First-principles data

When ErWO4Cl (C2/m, #12) is calculated with an optimally tuned hybrid (remark: 4f levels left out), the computed Eg is 6.20 eV. We ran r²SCANh on Ag16Ga8AlB7O32 (I-4) and found that its computed band gap in the presence of spin-orbit coupling is 1.75 eV, its density is 6.61 g/cm^3 and its energy relative to competing phases is 73 meV per atom. When InGaTe2 (P-6m2, #187) is calculated with optB86b-vdW, the density is 5.49 g/cm^3 and the energy relative to competing phases is 15 meV per atom. We ran r2SCAN on Pt6Cu2B (P-62m, #189) and found that its density is 17.78 g/cm^3, its energy relative to competing phases is 99 meV per atom, its atomization energy per atom is 5.44 eV atom⁻¹ and its N(EF) is 0.61 per eV per atom. When the (0001) surface of Ti2GeTe2 (P-3c1, #165) is calculated with r²SCAN+D4, the E_surf is 0.14 J/m2. We ran r2SCAN on RhPt5Si2 (P21/m, #11) (ISPIN = 1) and found that its formation energy per atom is -0.53 eV atom⁻¹. We ran r2SCAN on the (10-11) surface of K8HfNb7O24 (R3m, #160) and found that its E_surf is 0.76 J/m2. We ran r2SCAN on the (331) surface of ThCu4Au (F-43m, #216) and found that its E_surf is 1.71 J/m2. We ran HSEsol on AgInTeS (I212121) and found that its magnetic moment is 0.00 Bohr magnetons per atom. When YBiThTe2 (R3m, #160) is calculated with r²SCAN+D4, the magnetic moment is 0.00 Bohr magnetons per atom. When FeNi5Si (P4/mmm) is calculated with r2SCAN, the density is 7.86 g/cm^3, the atomization energy per atom is 4.85 eV atom⁻¹ and the N(EF) is 0.529 per eV per atom. We ran r²SCAN+U on Ba2In2O5 (Pnma, #62) and found that its density is 6.32 g/cm^3 and its energy relative to competing phases is 2 meV per atom. When the (111) surface of Sc15Ru8Pt8Si (F-43m, #216) is calculated with r2SCAN, the E_surf is 2.00 J/m2. We ran r2SCAN on the (210) surface of YbIrGa (Pnma) and found that its adsorption energy of intact CH4 (r²SCAN) is -0.23 eV. We ran HSE06 on Cu2HfO3 (Cm, #8) and found that its magnetic moment is 0.00 Bohr magnetons per atom. We ran HSE06 on Cs2K3Li3BaMgNi2As4S4 (P-1) and found that its computed Eg is 1.72 eV. We ran r2SCAN on Ru4Ta3O14 (P42/mnm, #136) and found that its density is 8.36 g/cm^3, its energy relative to competing phases is 35 meV per atom, its atomization energy per atom is 6.29 eV atom⁻¹ and its N(EF) is 0.43 per eV per atom. We ran HSE06 on Ni2FeTaO6 (R3, #146) and found that its average volume per atom is 10.5 Å3/atom. When Li3Ga2N3 (P63mc) is calculated with derived from HSE06, and from the study of doping limits (r²SCAN, against HSE06's band edges), the energy difference between the n-type and p-type doping limits is 0.69 eV. We ran r2SCAN on BeGaAsTe (I212121) and found that its computed Eg is 1.43 eV. When Cs10Si4Te3 (R3m, #160) is calculated with r²SCAN+rVV10, the density is 3.87 g/cm^3, the energy relative to competing phases is 32 meV per atom and the atomization energy per atom is 2.76 eV atom⁻¹. We ran r²SCAN+U on Mg11Mo12O48 (C2/m, #12) and found that its formation energy per atom is -2.28 eV atom⁻¹. We ran PBEsol, at the ground state's structure on Ba2LuH3O2 (Cccm) and found that its estimated EC − E_5d(Ce³⁺) is 0.73 eV. We ran r2SCAN on InZr3N5 (Cmcm, #63) and found that its average volume per atom is 12.7 Å3/atom.